{"compound": "La2NAs", "space_group": "P4/mmm, tetragonal", "method": "PBEsol", "elastic Debye temperature [K]": 331.6}
{"compound": "CuZr3P", "space_group": "Cmcm, orthorhombic", "method": "PBEsol", "elastic Debye temperature [K]": 292.6}
{"compound": "barium magnesium fluoride", "space_group": "Cmcm, orthorhombic", "method": "PBEsol", "elastic Debye temperature [K]": 359.5, "experiment": "BaMgF4 (orthorhombic, Cmc21): Debye temperature = 367.4 K (293 K, from elastic constants, Hill average of measured single-crystal constants, ultrasonic pulse)"}
{"compound": "TaMn2CoO6", "space_group": "P1, triclinic", "method": "PBEsol", "elastic Debye temperature [K]": 397.5}
{"compound": "ZnCd2MgTe4", "space_group": "P-42m, tetragonal", "method": "PBEsol", "elastic Debye temperature [K]": 178.5}
{"compound": "MgSc2Ru", "space_group": "P4/mmm", "method": "r2SCAN", "elastic Debye temperature [K]": 366.0}
{"compound": "CsKZn2P2", "space_group": "P-3m1", "method": "PBEsol", "elastic Debye temperature [K]": 295.1}
{"compound": "Ag2UBa2S5", "space_group": "C2/m, monoclinic", "method": "PBEsol", "elastic Debye temperature [K]": 232.9}
{"compound": "Sc6HfZrO2", "space_group": "Cm", "method": "r2SCAN", "elastic Debye temperature [K]": 388.0}
{"compound": "Al3Mg", "space_group": "I4/mmm, tetragonal", "system": "at the lattice parameters of VAl3", "method": "PBEsol", "elastic Debye temperature [K]": 638.1}
{"compound": "Al2Ga3N2P3", "space_group": "Cm, monoclinic", "method": "SevenNet-0 (machine-learned potential)", "elastic Debye temperature [K]": 388.4}
{"compound": "B5Al3PSb7", "space_group": "Pmm2, orthorhombic", "method": "PET-OMAD-S (machine-learned potential)", "elastic Debye temperature [K]": 354.7}
{"compound": "CdHgMgS3", "space_group": "P3m1, trigonal", "method": "PBEsol", "elastic Debye temperature [K]": 214.1}
{"compound": "YSr2O3", "space_group": "P-3m1, trigonal", "system": "P-3m1 site ordering, fraction of unlike pairs = 17%", "method": "SevenNet-l3i5 (machine-learned potential)", "elastic Debye temperature [K]": 386.5}
{"compound": "GaCuY", "space_group": "C2/m, monoclinic", "method": "HSE06", "elastic Debye temperature [K]": 334.7}
{"compound": "AlScAgLiS4", "space_group": "I-4, tetragonal", "method": "r2SCAN", "elastic Debye temperature [K]": 273.5}
{"compound": "IrLiS2", "space_group": "P-3m1, trigonal", "method": "PBEsol", "elastic Debye temperature [K]": 337.8}
{"compound": "Ni5PdB2", "space_group": "Immm, orthorhombic", "method": "PBEsol", "elastic Debye temperature [K]": 444.1}
{"compound": "Hg3MgSr2", "space_group": "Cm, monoclinic", "method": "PBEsol", "elastic Debye temperature [K]": 133.3}
{"compound": "Ag7Ru", "space_group": "I4/mmm, tetragonal", "method": "MACE-MPA-0 (machine-learned potential)", "elastic Debye temperature [K]": 240.4}
{"compound": "AlKTe2", "space_group": "Cccm, orthorhombic", "method": "SevenNet-l3i5+D3(BJ) (machine-learned potential)", "elastic Debye temperature [K]": 121.7}
{"compound": "CoIr2W", "space_group": "Ama2, orthorhombic", "method": "PBEsol", "elastic Debye temperature [K]": 429.8}
{"compound": "AlSiO3", "space_group": "P-31m, trigonal", "method": "PBEsol", "elastic Debye temperature [K]": 793.7}
{"compound": "Zn5HgS5Se", "space_group": "P3m1, trigonal", "method": "PBEsol", "elastic Debye temperature [K]": 286.1}
{"compound": "Al7P2As3Sb2", "space_group": "Cm, monoclinic", "method": "PET-OMat-S (machine-learned potential)", "elastic Debye temperature [K]": 373.9}
{"compound": "CaB2S4", "space_group": "Cccm, orthorhombic", "method": "r2SCAN", "elastic Debye temperature [K]": 470.4}
{"compound": "TiAl2N3", "space_group": "Cmmm, orthorhombic", "method": "PBEsol", "elastic Debye temperature [K]": 1066}
{"compound": "InTlH6", "space_group": "Fm-3m", "method": "r2SCAN", "elastic Debye temperature [K]": 296.2}
{"compound": "Cu2AuLa", "space_group": "R3m, rhombohedral", "method": "SevenNet-l3i5 (machine-learned potential)", "elastic Debye temperature [K]": 184.9}
{"compound": "CdBe2S2Se", "space_group": "R3m", "method": "PBEsol", "elastic Debye temperature [K]": 365.2}
{"compound": "GdI3O9", "space_group": "P21/c, monoclinic", "method": "PBEsol", "elastic Debye temperature [K]": 282.8}
{"compound": "Ca2Pd2Ag", "space_group": "C2/c", "method": "r2SCAN", "elastic Debye temperature [K]": 234.0}